{"formula": "OH-terminated α-cristobalite SiO2(101) bearing 4.9 single Si–OH groups per square nanometer", "case": "Hf atom (in C9H17HfN2O3; bonded to 2 N and C, and to 2 O of the surface) of the adsorbed product of the step O-Hf(C5H5)(NMe2)2* + O3 → O-Hf(NMe2)2(C5H5O3)* (earlier: HfCp(NMe2)3 binds at O-H and loses NMe2 as HNMe2), areal coverage of 0.61 per square nanometer", "xc": "r²SCAN ΔSCF on r²SCAN+rVV10 geometries", "remark": "not checked against measurements; the product may have lower forms; less sure for a transition metal in a compound", "ΔBE(Hf 4f7/2) relative to Hf bonded to 3 N and 5 C in HfCp(NMe2)3(g) [eV]": 1.03, "initial-state part of the Hf 4f7/2 shift (relative to Hf bonded to 3 N and 5 C in gaseous HfCp(NMe2)3) [eV]": 1.43, "final-state (screening) part of the Hf 4f7/2 shift (relative to Hf bonded to 3 N and 5 C in gaseous HfCp(NMe2)3) [eV]": -0.40}
{"formula": "gaseous Ta(CH2Ph)Cl4", "case": "name: (benzyl)tetrachlorotantalum", "xc": "binary-encounter-Bethe (BEB) theory on Hartree-Fock orbitals with an ωB97M-V threshold", "remark": "not checked against measurements; Hartree-Fock's electronic state may differ from DFT's", "total cross section for ionization by electron impact at 10 eV [Å²]": 0.226, "total cross section for ionization by electron impact at 12 eV [Å²]": 0.940, "total cross section for ionization by electron impact at 15 eV [Å²]": 3.73, "total cross section for ionization by electron impact at 20 eV [Å²]": 10.5, "total cross section for ionization by electron impact at 30 eV [Å²]": 20.2, "total cross section for ionization by electron impact at 50 eV [Å²]": 28.3}
{"formula": "rutile-structured TiO2", "case": "(110) film strained 50% of the way to the lattice of IrO2, space group Cmm2, the ideal rutile cell's axes a ≤ b, single domain at 0 K and fixed strain", "xc": "DFT (PBEsol)", "remark": "the same calculation in r2SCAN+rVV10 missed its lab check; the cell is polar, so this may be a frozen ferroelectric's response; undoped rutile TiO2 comes out much too soft", "mean static relative permittivity": 120, "static dielectric constant perpendicular to the film": 144, "total (electronic + ionic) dielectric constant along a": 130, "static permittivity εb": 130, "static permittivity parallel to the c axis": 99.3}
{"formula": "TiN(111), with a full layer of O in the places of the next N, and H on one O in three", "case": "O atom (bonded to H and C; accepting an H bond from O, donating an H bond to O) of intact adsorbed hexafluoroacetylacetone (enol), coverage 1.08 per nm²", "xc": "r²SCAN on r²SCAN+rVV10 geometries", "remark": "an idealized termination; a bond of the surface opens", "Bader effective charge of oxygen in the ground state [e]": -1.22, "q_Bader(O) with the core hole (hole charge included) [e]": -0.76, "Bader electrons gained by the adsorbate upon core-hole creation (overestimates the charge transfer)": 0.47}
{"formula": "Rh2LiGe", "sg": "Fm-3m", "case": "relaxed using the r2SCAN functional", "xc": "r²SCAN + Boltzmann transport with a constant mean free path", "remark": "this method missed its lab check", "low-field Hall coefficient R0 at T = 295 K [×10⁻¹⁰ m³/C]": 2.99}
{"formula": "elementary step CH3NHCH* + * → CH3NHC* + H* on Ru(10-11)", "xc": "harmonic transition-state theory on r²SCAN+rVV10//rev-vdW-DF2", "remark": "the same calculation in rev-vdW-DF2 missed its lab check on barriers", "log10(kf/s⁻¹) at 200 °C": 11.4, "log10(kf/s⁻¹) at 300 °C": 11.8, "log10(kf/s⁻¹) at 400 °C": 12.1, "log10 kb (s⁻¹ per site, unit coverages) at 300 °C": 3.6}
{"formula": "pseudomorphic Mo on bare WC(0001), ending in W", "case": "3 monolayers", "xc": "r²SCAN+rVV10", "surface work function [eV]": 4.44, "shortest interfacial bond length to substrate W [Å]": 2.68, "Bader charge q per atom, first atomic layer [e]": 0.02, "absolute Hirshfeld spin moment per atom of the top layer [μ_B]": 0.00, "d-band center of the topmost atomic layer (EF = 0) [eV]": -0.14}
{"formula": "gaseous MgClBr", "case": "name: bromochloromagnesium", "xc": "PBE0-D3(BJ)//ωB97X-D3(BJ)", "vertical ionization potential [eV]": 10.61}
{"formula": "amorphous multicomponent oxide with In, Ga and Zn cations in a mole ratio of 4:2:3", "case": "Zn atom (bonded to 4 O; 3.57 Å from the defect) at interstitial H (charge -1; as H on metal; nearest metals Zn at 1.6 Å, In at 2.1 Å, In at 2.9 Å, In at 3.0 Å and In at 3.1 Å)", "xc": "r2SCAN meta-GGA", "remark": "such values missed their lab check; a learned potential made the glass; usually not the lowest form at this charge", "C_Q(⁶⁷Zn) [MHz]": -28.9, "EFG tensor asymmetry": 0.70}
{"formula": "CH3I(ads) on NiSi(111) with Ni/Si termination", "xc": "RPBE//rev-vdW-DF2", "remark": "the same calculation in rev-vdW-DF2 missed its lab check", "energy of adsorption (negative = exothermic) [eV]": -0.04, "reaction energy to form it from the gases CH4, HI and H2 [eV]": 0.69}
{"formula": "Ti3SiC2", "sg": "P63/mmc", "case": "Co_{i} migration", "xc": "optB86b-vdW on r²SCAN geometries", "remark": "not checked against measurements", "migration barrier within the (001) plane [eV]": 0.30, "upper limit on the migration energy for diffusion in all three dimensions [eV]": 5.59, "formation energy of the highest transition state for Co migration, referenced to bulk Co [eV]": 0.84}
{"formula": "clean MgO(100)", "case": "C atom (bonded to 2 H, O and C) of intact adsorbed EtOH, areal coverage of 0.71 per square nanometer", "xc": "r²SCAN ΔSCF on r²SCAN+rVV10 geometries", "remark": "not checked against measurements", "core-level C 1s binding-energy shift (relative to C bonded to 2 H, O and C in gaseous EtOH) [eV]": -1.00, "initial-state part of the C 1s shift (relative to C bonded to 2 H, O and C in gaseous EtOH) [eV]": 0.13, "final-state (screening) part of the C 1s shift (relative to C bonded to 2 H, O and C in gaseous EtOH) [eV]": -1.13}
{"formula": "N on O's site in amorphous In-Ga-Zn oxide (In:Ga:Zn = 2:3:1)", "case": "at an O site originally bonded to Ga at 1.98 Å, In at 2.14 Å, In at 2.20 Å, In at 2.28 Å, Fermi level at the conduction band minimum, against ½N2 and ½O2", "xc": "HISS", "remark": "a learned potential made the glass; not checked against measurements, and a related check on crystals missed; a single hole may be bound too weakly; one site in one model", "energy required to form the defect in charge state 0 [eV]": 5.21}
{"formula": "scission of surface-bound CoH(PF3) into surface-bound CoH and PF3 on the Co/Si termination of CoSi(100)", "xc": "harmonic transition-state theory on RPBE//rev-vdW-DF2", "remark": "no saddle, as the path falls straight to the products", "log10(kf/s⁻¹) at 200 °C": 11.9, "log10(kf/s⁻¹) at 300 °C": 11.9, "log10(kf/s⁻¹) at 400 °C": 12.0, "log10 kb (s⁻¹ per site, unit coverages) at 300 °C": 11.5}
{"formula": "gaseous WCl3Br2", "case": "name: dibromotrichlorotungsten", "xc": "ωB97M-V without VV10//ωB97X-D3(BJ)", "remark": "not checked against measurements", "static isotropic electronic polarizability α_iso [Å3]": 20.5}
{"formula": "upward diffusion of subsurface boron at the Al/Sc-terminated (111) facet of Al3Sc", "case": "from the preferred subsurface site in the top 2.15 Å to the preferred adsorption site, at 1.1 B atoms per nm²", "xc": "BEEF-vdW + harmonic transition-state theory on rescaled rev-vdW-DF2 geometries and vibrations", "remark": "not checked against measurements; a host atom moved far off its site", "decadic logarithm of the 200 °C rate coefficient in s⁻¹": 4.9, "decadic logarithm of the 300 °C rate coefficient in s⁻¹": 6.4, "decadic logarithm of the 400 °C rate coefficient in s⁻¹": 7.4}